DFT results

Ga2NiTm (Cmcm, No. 63) by DFT (r2SCAN) => formation enthalpy -0.71 eV/atom
TaGaBi2O7 (Imma, No. 74) by r2SCAN shifted to the HSE06 gap + SOC => refractive index n_a at 589 nm 2.67, n (E ∥ b, λ = 589 nm) 2.54, real part of the refractive index for E ∥ c at 589 nm 2.61
Au2PdMg3La3 (P-62m, No. 189) by DFT (r2SCAN) => N(E_F) including spin-orbit coupling 0.78 per eV per atom
NaBrF2 (P63/mmc) by DFT (r2SCAN) => electron effective mass in the ab plane 1.4 mₑ, c-axis electron effective mass 0.50 mₑ
Pd5Sr15O24 (R32, No. 155) by r2SCAN shifted to the HSE06 gap => RI (long-wavelength limit) 2.13, ε_inf 4.56, n at 589 nm 2.23, long-wavelength refractive-index anisotropy 0.076, double refraction for 589 nm light 0.100, Abbe no. 14
Mn5Sb (Cmmm) by DFT (r2SCAN) => mean imaginary dielectric constant ε₂ due to interband transitions at wavelengths of 800 to 2500 nm 30
VRaN2 (Cmce, No. 64) by r2SCAN shifted to the HSE06 gap => refractive index n_a at 589 nm 2.38, n (E ∥ b, λ = 589 nm) 3.57, real part of the refractive index for E ∥ c at 589 nm 4.59
Li7In2 (P-3m1) by DFT (r2SCAN) => unscreened plasma energy of the conduction electrons 5.58 eV, smallest principal Drude plasma energy ħω_p 5.04 eV, energy of the lowest plasmon mode 10.39 eV, plasmonic quality factor −ε_1/ε_2 at 633 nm 2.5, solar absorptance at zero transmittance 27 %, visible light transmission (VLT) through a 10 nm film 65 %
Sc2Ir3Si4 (Cmce) by DFT (r2SCAN) => N(E_F) including spin-orbit coupling 0.40 per eV per atom, cohesive energy including spin-orbit coupling 6.06 eV/atom
BaAu4In (C2/m) by DFT (r2SCAN) (remark: metallic, and in good metals electrons carry most of the heat) => bulk-to-shear modulus ratio 5.75, longitudinal wave speed c_L 2.75 km/s, transverse sound velocity 1.03 km/s, average elastic wave velocity v_m 1.17 km/s, characteristic Debye temperature Θ 121 K, minimum lattice thermal conductivity κ_min 0.32 W/m·K
SnRbCs2Sb2 (Ibam, No. 72) by r2SCAN+rVV10 => unscreened plasma energy of the conduction electrons 1.68 eV, smallest principal Drude plasma energy ħω_p 0.48 eV, energy of the lowest plasmon mode 0.81 eV, interband transition threshold 0.98 eV, transparency window width above the plasmon energy 0.16 eV, solar absorptance at zero transmittance 68 %
CaYIr (F-43m) by DFT (r2SCAN) => plasma frequency ω_p 1.06 eV, rms electron group velocity at E_F 3.78 ×10⁵ m/s, product of resistivity and mean free path 200 ×10⁻¹⁶ Ω m²
Al2NbZr2 (P4/mbm, No. 127) by DFT (r2SCAN) => average QTAIM atomic volume of Zr 16.8 Å3, average QTAIM atomic volume of Nb 23.3 Å3, average QTAIM atomic volume of Al 20.6 Å3
Ga2Pt2YBa (P-3m1, No. 164) by DFT (r2SCAN) => imaginary part of the dielectric constant due to interband transitions at 3 eV 9.5, imaginary part of the dielectric constant due to interband transitions at 5 eV 6.7
Rh4Fe3Mn (P4/mmm, No. 123) by DFT (r2SCAN) => imaginary part of the dielectric constant due to interband transitions at 0.5 eV 6.6, imaginary part of the dielectric constant due to interband transitions at 0.75 eV 15, imaginary part of the dielectric constant due to interband transitions at 1 eV 22, imaginary part of the dielectric constant due to interband transitions at 1.25 eV 23, imaginary part of the dielectric constant due to interband transitions at 1.5 eV 27, imaginary part of the dielectric constant due to interband transitions at 2 eV 31
IrY2Si (P21/m, No. 11) by DFT (r2SCAN) => stiffness coefficient c11 141 GPa, stiffness coefficient c12 90.6 GPa, stiffness coefficient c13 72.0 GPa, stiffness coefficient c22 128 GPa, stiffness coefficient c23 78.9 GPa, stiffness coefficient c33 125 GPa